Computed values

With PBEsol, we obtain for Re diffusion along the Σ7 (21-30)[0001] symmetric tilt grain boundary in hcp Ru (remark: the same calculation in r2SCAN missed its lab check) a migration barrier of the pair of substitutional Re and a vacancy on Ru sites (along [0001]) of 1.81 eV, a migration barrier of the pair of substitutional Re and a vacancy on Ru sites (along [4-510]) of 2.49 eV and a migration barrier of the Re interstitial or interstitialcy (along [0001]) of 1.09 eV.